Simulation summary

transition-state theory on optB88-vdW//r2SCAN+rVV10 predicts that the reaction O-H* + Ru(tmm)(CO)3 → O-Ru(CO)3(tmm·H)* (Ru(tmm)(CO)3 = tricarbonyl(trimethylenemethane)ruthenium) on aminated monoclinic HfO2(001), with 3.8 bridging NH2 and 3.8 bridging OH per nm² (1.06 nm² cell, gas at 10 Pa) (remark: r2SCAN+rVV10 missed its lab check on sticking probabilities; a lower path may exist; a lower, reacted state exists; crowded by its periodic images; the slab has a lower form; with estimated vibrations) has a log10 of the net rate per site in s⁻¹ at 150 °C, for this reaction in the absence of competing ones of -21.0, a log10 of the net rate per site in s⁻¹ at 250 °C, for this reaction in the absence of competing ones of -16.9, a log10 of the net rate per site in s⁻¹ at 350 °C, for this reaction in the absence of competing ones of -14.1 and a log10 of the net rate per site in s⁻¹ at 450 °C, for this reaction in the absence of competing ones of -12.1.
transition-state theory on r2SCAN+rVV10 predicts that the reaction O-H* + MoCl5 → O-MoCl4* + HCl at a full inhibitor layer of (dimethylamino)dimethyl(octyl)silane (bound by SiMe2(nOct)(NMe2) + H* → SiC10H23* + C2H7N; 2.8 per nm²) on a-SiO2 with a surface OH coverage of 4.1 per nm² (1.45 nm² periodic slab, gas held at 10 Pa) (remark: not checked against measurements; a higher saddle may lie on the way; an unconfirmed saddle; one patch of a glass that a learned potential made; the separated products may be too high; the slab has a lower form; with estimated vibrations) has a log10 of the net rate per site in s⁻¹ at 250 °C, for this reaction in the absence of competing ones of -24.9, a log10 of the net rate per site in s⁻¹ at 400 °C, for this reaction in the absence of competing ones of -19.5 and a log10 of the net rate per site in s⁻¹ at 550 °C, for this reaction in the absence of competing ones of -16.0.
transition-state theory on optB88-vdW//r2SCAN+rVV10 gives the reaction [C4H9O3P]H* + MoO2Cl2 → [C4H9O3P]MoO2Cl* + HCl at a full inhibitor layer of butylphosphonic acid (bound by BuPO3H2 → PC4H10O3* + ½ H2; 4.8 per nm²) on clean platinum (111) surface (1.67 nm² periodic slab, gas held at 10 Pa) (remark: not checked against measurements; a chelated product may be lower; with estimated vibrations) a log10 of the net rate per site in s⁻¹ at 250 °C, for this reaction in the absence of competing ones of -2.1, a log10 of the net rate per site in s⁻¹ at 400 °C, for this reaction in the absence of competing ones of -1.7 and a log10 of the net rate per site in s⁻¹ at 550 °C, for this reaction in the absence of competing ones of -1.4.
transition-state theory on r2SCAN+rVV10 gives the reaction [C2H3O2]* + HfI4 → I* + [C2H3O2]HfI3* at a full inhibitor layer of acetic acid (bound by AcOH → C2H3O2* + ½ H2; 6.7 per nm²), less one molecule per cell, on clean copper (111) surface (1.48 nm² periodic slab, gas held at 10 Pa) (remark: not checked against measurements; from a constrained structure, not a true saddle; the top may be a constrained point on the way into the layer; with estimated vibrations) a log10 of the net rate per site in s⁻¹ at 150 °C, for this reaction in the absence of competing ones of 0.1, a log10 of the net rate per site in s⁻¹ at 250 °C, for this reaction in the absence of competing ones of -0.1 and a log10 of the net rate per site in s⁻¹ at 350 °C, for this reaction in the absence of competing ones of -0.3.
transition-state theory on optB88-vdW//r2SCAN+rVV10 gives the reaction Hf(NMe2)4 → C8H23HfN4* + H* (by C-H scission, with the H going to the surface's N; Hf(NMe2)4 = tetrakis(dimethylamido)hafnium) on clean c-TaN(100), distorted (1.54 nm² periodic slab, gas held at 10 Pa) (remark: r2SCAN+rVV10 missed its lab check on sticking probabilities; a structure isn't fully relaxed; includes a rearrangement of the surface; its electronic state is in doubt; the ideal slab's distortion is peculiar to this cell; the product can fall back, so it assumes a further step that takes 1 s; with estimated vibrations) a log10 of the net rate per site in s⁻¹ at 150 °C, for this reaction in the absence of competing ones of -15.7, a log10 of the net rate per site in s⁻¹ at 250 °C, for this reaction in the absence of competing ones of -13.1, a log10 of the net rate per site in s⁻¹ at 350 °C, for this reaction in the absence of competing ones of -11.3 and a log10 of the net rate per site in s⁻¹ at 450 °C, for this reaction in the absence of competing ones of -10.1.
transition-state theory on optB88-vdW//r2SCAN+rVV10 gives the reaction MoO2(acac)2 → MoO2(acac)* + acac* (MoO2(acac)2 = bis(acetylacetonato)dioxomolybdenum) on hydroxylated m-ZrO2(-111) slab carrying 4.5 bridging OH per nm² (1.33 nm² periodic slab, gas held at 10 Pa) (remark: r2SCAN+rVV10 missed its lab check on sticking probabilities; a lower path may exist; includes a rearrangement of the surface; other bonds change too; the saddle may be that of another motion; with estimated vibrations) a log10 of the net rate per site in s⁻¹ at 150 °C, for this reaction in the absence of competing ones of 4.1, a log10 of the net rate per site in s⁻¹ at 250 °C, for this reaction in the absence of competing ones of 4.1, a log10 of the net rate per site in s⁻¹ at 350 °C, for this reaction in the absence of competing ones of 4.1 and a log10 of the net rate per site in s⁻¹ at 450 °C, for this reaction in the absence of competing ones of 2.6.
transition-state theory on rev-vdW-DF2//r2SCAN+rVV10 gives the reaction Mo(cht)(CO)3 → C10H7MoO3* + H* (by C-H scission, on the surface's metal atoms; Mo(cht)(CO)3 = tricarbonyl(cycloheptatriene)molybdenum) at a full inhibitor layer of trimethoxy(propyl)silane (bound by Si(nPr)(OMe)3 → SiC5H13O2* + CH3O*; 1.7 per nm²) on clean (100)-oriented TiN surface (1.78 nm² periodic slab, gas held at 10 Pa) (remark: not checked against measurements; an unconfirmed saddle; assumes that the H is carried off; with estimated vibrations) a log10 of the net rate per site in s⁻¹ at 150 °C, for this reaction in the absence of competing ones of -18.1, a log10 of the net rate per site in s⁻¹ at 250 °C, for this reaction in the absence of competing ones of -15.3 and a log10 of the net rate per site in s⁻¹ at 350 °C, for this reaction in the absence of competing ones of -13.3.
transition-state theory on rev-vdW-DF2//r2SCAN+rVV10 predicts that the reaction MoCl5 → MoCl4* + Cl* on Mo(110)-(2×1)-O (0.5 ML, threefold hollow sites) (1.12 nm² periodic slab, gas held at 10 Pa) (remark: this method missed its lab check on sticking probabilities; a higher saddle may lie on the way; an upper limit; includes a rearrangement of the surface; no saddle was found; the adsorbed molecule has a nearly broken bond) has a log10 of the net rate per site in s⁻¹ at 150 °C, for this reaction in the absence of competing ones of 4.2, a log10 of the net rate per site in s⁻¹ at 250 °C, for this reaction in the absence of competing ones of 4.1, a log10 of the net rate per site in s⁻¹ at 350 °C, for this reaction in the absence of competing ones of 4.1 and a log10 of the net rate per site in s⁻¹ at 450 °C, for this reaction in the absence of competing ones of 4.1.
transition-state theory on HSE06-D3(BJ)//r2SCAN+rVV10 gives the reaction Ge-H* + Ru(dmbd)(CO)3 → Ge-Ru(CO)3(dmbd·H)* (Ru(dmbd)(CO)3 = tricarbonyl(2,3-dimethylbutadiene)ruthenium) on dimerized (100) face of Si0.5Ge0.5 (2×1 reconstruction, every dimer atom singly H-terminated) (1.22 nm² periodic slab, gas held at 10 Pa) (remark: r2SCAN+rVV10 missed its lab check on sticking probabilities; one random arrangement of the alloy; the product can fall back, so it assumes a further step that takes 1 s; the saddle may be that of another motion) a log10 of the net rate per site in s⁻¹ at 150 °C, for this reaction in the absence of competing ones of -10.2, a log10 of the net rate per site in s⁻¹ at 250 °C, for this reaction in the absence of competing ones of -8.7, a log10 of the net rate per site in s⁻¹ at 350 °C, for this reaction in the absence of competing ones of -9.1 and a log10 of the net rate per site in s⁻¹ at 450 °C, for this reaction in the absence of competing ones of -9.7.
transition-state theory on rev-vdW-DF2//r2SCAN+rVV10 gives the reaction Mo(CO)6 → MoC6O6(NH2)* (in which the surface's Si-N bond parts, with what it took from the surface in brackets) at a full inhibitor layer of octylphosphonic acid (bound by OctPO3H2 + NH2* → PC8H18O3* + NH3; 4.3 per nm²), less one molecule per cell, on amorphous Si3N4, surface groups: 4.3 NH2/nm² + 4.3 NH/nm² (1.16 nm² periodic slab, gas held at 10 Pa) (remark: not checked against measurements; from a constrained structure, not a true saddle; its edge-sharing tetrahedra may be unusually reactive; one patch of a glass that a learned potential made; the final products' energy is unknown; the reference layer relaxed to a lower form; the slab has a lower form; with estimated vibrations) a log10 of the net rate per site in s⁻¹ at 150 °C, for this reaction in the absence of competing ones of -49.0, a log10 of the net rate per site in s⁻¹ at 250 °C, for this reaction in the absence of competing ones of -39.7 and a log10 of the net rate per site in s⁻¹ at 350 °C, for this reaction in the absence of competing ones of -33.3.
transition-state theory on r2SCAN+rVV10 gives the reaction HfCl4 → HfCl3* + Cl* at a full inhibitor layer of 1-hexene (bound by BuCHCH2 → C6H11* + ½ H2; 4.4 per nm²) on clean ruthenium (0001) surface (1.57 nm² periodic slab, gas held at 10 Pa) (remark: not checked against measurements; from a constrained structure, not a true saddle; the inhibitors move aside, over an unknown barrier; the product can fall back, so it assumes a further step that takes 1 s; the top may be a constrained point on the way into the layer; with estimated vibrations) a log10 of the net rate per site in s⁻¹ at 150 °C, for this reaction in the absence of competing ones of -8.2, a log10 of the net rate per site in s⁻¹ at 250 °C, for this reaction in the absence of competing ones of -8.7 and a log10 of the net rate per site in s⁻¹ at 350 °C, for this reaction in the absence of competing ones of -9.4.
transition-state theory on rev-vdW-DF2//r2SCAN+rVV10 predicts that the reaction [C6H6N]* + Ru(tmm)(CO)3 → [C6H6N]Ru(tmm)(CO)2* + CO (Ru(tmm)(CO)3 = tricarbonyl(trimethylenemethane)ruthenium) at a full inhibitor layer of aniline (bound by aniline + OH* → C6H6N* + H2O; 2.7 per nm²), less one molecule per cell, on a-MoO3 with 4.1 OH/nm² (Mo native oxide model) (1.46 nm² periodic slab, gas held at 10 Pa) (remark: not checked against measurements; a structure isn't fully relaxed; from a constrained structure, not a true saddle; one patch of a glass that a learned potential made; with estimated vibrations) has a log10 of the net rate per site in s⁻¹ at 150 °C, for this reaction in the absence of competing ones of -20.1, a log10 of the net rate per site in s⁻¹ at 250 °C, for this reaction in the absence of competing ones of -16.3 and a log10 of the net rate per site in s⁻¹ at 350 °C, for this reaction in the absence of competing ones of -13.8.
transition-state theory on optB88-vdW//r2SCAN+rVV10 predicts that the reaction C2H5O* + H2O → EtOH + OH* at a full inhibitor layer of ethanol (bound by EtOH + OH* → C2H5O* + H2O; 5.7 per nm²) on w-CoO(0001) with a bridging OH density of 5.7 × 10¹⁴ cm⁻² (Co native oxide model) (1.40 nm² periodic slab, gas held at 10 Pa) (remark: r2SCAN+rVV10 missed its lab check on layers' densities and losses; includes a rearrangement of the surface; the loss may only thin the layer; the reference surface relaxed to a lower form; this method nearly closes the oxide's gap) has a log10 of the net rate per site in s⁻¹ at 150 °C, for this reaction in the absence of competing ones of 1.7, a log10 of the net rate per site in s⁻¹ at 250 °C, for this reaction in the absence of competing ones of 1.9, a log10 of the net rate per site in s⁻¹ at 350 °C, for this reaction in the absence of competing ones of 1.7 and a log10 of the net rate per site in s⁻¹ at 450 °C, for this reaction in the absence of competing ones of 1.6.
transition-state theory on optB88-vdW//r2SCAN+rVV10 predicts that the reaction O-H* + MoO2Cl2 → O-MoO2Cl* + HCl at a full inhibitor layer of butylsilane (bound by SiH3(nBu) + H* → SiC4H11* + H2; 2.7 per nm²), less one molecule per cell, on a-Al2O3 with a surface OH coverage of 7.2 per nm² (1.11 nm² periodic slab, gas held at 10 Pa) (remark: not checked against measurements; a higher saddle may lie on the way; an unconfirmed saddle; one patch of a glass that a learned potential made; the separated products may be too high; the slab has a lower form; with estimated vibrations) has a log10 of the net rate per site in s⁻¹ at 250 °C, for this reaction in the absence of competing ones of 2.3, a log10 of the net rate per site in s⁻¹ at 400 °C, for this reaction in the absence of competing ones of 1.6 and a log10 of the net rate per site in s⁻¹ at 550 °C, for this reaction in the absence of competing ones of 1.1.
transition-state theory on r2SCAN+rVV10 gives the reaction Si-H* + MoCl5 → Si-MoCl4* + HCl on Si(110) slab with one H adsorbed on each Si atom of the top layer (1.25 nm² periodic slab, gas held at 10 Pa) (remark: this method missed its lab check on sticking probabilities; a spin crossing wasn't calculated) a log10 of the net rate per site in s⁻¹ at 150 °C, for this reaction in the absence of competing ones of -6.0, a log10 of the net rate per site in s⁻¹ at 250 °C, for this reaction in the absence of competing ones of -4.3, a log10 of the net rate per site in s⁻¹ at 350 °C, for this reaction in the absence of competing ones of -3.2 and a log10 of the net rate per site in s⁻¹ at 450 °C, for this reaction in the absence of competing ones of -2.4.
transition-state theory on optB88-vdW//r2SCAN+rVV10 gives the reaction MoO2(acac)2 → C10H13MoO6* + H* (by C-H scission; MoO2(acac)2 = bis(acetylacetonato)dioxomolybdenum) at a full inhibitor layer of acetylacetone (enol) (bound by Hacac → C5H7O2* + ½ H2; 2.7 per nm²), less one molecule per cell, on clean tungsten (110) surface (1.48 nm² periodic slab, gas held at 10 Pa) (remark: not checked against measurements; assumes that the H is carried off; with estimated vibrations) a log10 of the net rate per site in s⁻¹ at 150 °C, for this reaction in the absence of competing ones of 4.2, a log10 of the net rate per site in s⁻¹ at 250 °C, for this reaction in the absence of competing ones of 4.1 and a log10 of the net rate per site in s⁻¹ at 350 °C, for this reaction in the absence of competing ones of 4.1.